Within SOGGA, Zr2Au4Cd3 in P-3m1 is found to have a mean density of states in a window of roughly ±0.2 eV centred on EF of 0.426 states/eV per atom.